{"compound": "gas-phase reaction SiH3I → SiHI + H2", "method": "ωB97M-V//PBE0-D3(BJ)", "remark": "not checked against measurements", "reaction enthalpy at 298 K [kJ/mol]": 184.9}
{"compound": "gas-phase reaction HfCpCl3 + cyclo[OSiH2OSiH2] → Hf(OSiH2OSiH2Cl)CpCl2", "system": "second reactant: a molecular model of a siloxane ring of two Si; surface modeled: silica", "method": "PW6B95-D3(BJ)//ωB97X-D3(BJ)", "remark": "not checked against measurements", "reaction enthalpy at 298 K [kJ/mol]": -126.2}
{"compound": "gas-phase reaction TeH(vinyl) → TeH2 + C2H2", "method": "ωB97M(2)//PBE0-D3(BJ)", "remark": "not checked against measurements", "reaction enthalpy at 298 K [kJ/mol]": 135.0}
{"compound": "gas-phase reaction SiH2I2 → SiHI2 + H", "method": "PBE0-D3(BJ)", "remark": "not checked against measurements", "reaction enthalpy at 298 K [kJ/mol]": 342.2, "reaction entropy at 298 K and 1 bar [J/(mol K)]": 124}